Mo3VS6Se2 (Cm), neutral V-on-Mo antisite (next to 6 S), 24-atom cell, from the pure elements by rVV10 => formation energy 0.0 eV
La4As3Se (P2/c, no. 13), neutral As antisite on the Se site (As_Se), 32-site supercell, all Δμ = 0 relative to the elemental phases by WC (remark: doubtful: it includes the strain energy of another functional's geometry) => formation energy 1.2 eV
Rh3Co (P63/mmc), neutral Rh vacancy, 24-atom cell, Co-rich by DFT-PBEsol => formation energy 2.2 eV
Ta5NbMo6 (Immm, no. 71), neutral Nb antisite on the Ta site (Nb_Ta) (site 2 of 3), 24-site supercell, all Δμ = 0 relative to the elemental phases by PET-OMAD-S (machine-learned potential) => formation energy 0.1 eV
zeta-V2O5 (C2/m), neutral H interstitial, 42-atom cell, O-rich by DFT-PBEsol (remark: doubtful) => formation energy -0.9 eV
InAl4P2As3 (Cm, no. 8), neutral vacancy on the As sublattice (V_As) (site 3 of 3), 30-site supercell, all Δμ = 0 relative to the elemental phases by DFT (r2SCAN) => formation energy 4.8 eV
hexagonal Laves phase Be2W, neutral Be antisite on the W site (Be_W), W-rich limit, 36-atom supercell by rSCAN (remark: doubtful: it includes the strain energy of another functional's geometry) => formation energy 2.9 eV
In4GaTe3Se2 (Cm), neutral Se vacancy (next to 3 Ga and 3 In), 30-atom cell, from the pure elements by vdW-DF-cx (remark: doubtful: it includes the strain energy of another functional's geometry) => formation energy 1.3 eV
SnGeSi4 (P3m1), neutral Si vacancy (site 7 of 8), 36-atom cell, from the pure elements by r2SCAN+SOC (remark: doubtful: it includes the strain energy of another functional's geometry) => formation energy 1.4 eV
BaCaBiBr (R-3m, no. 166), neutral vacancy on the Bi sublattice (V_Bi), 32-site supercell, all Δμ = 0 relative to the elemental phases by DFT (r2SCAN) => formation energy 4.1 eV
Mg4Sn3Ge3O16 (P3m1, no. 156), neutral vacancy on the O sublattice (V_O) (next to 2 Ge and 1 Mg), 26-site supercell, all Δμ = 0 relative to the elemental phases by hybrid DFT (HSE06) (remark: doubtful: it includes the strain energy of another functional's geometry) => formation energy 4.2 eV
WMo3S4Te4 (Pmm2, no. 25), neutral vacancy on the Mo sublattice (V_Mo) (next to 2 S), 24-site supercell, all Δμ = 0 relative to the elemental phases by MACE-MPA-0 (machine-learned potential) (remark: doubtful: it includes the strain energy of another functional's geometry) => formation energy 3.0 eV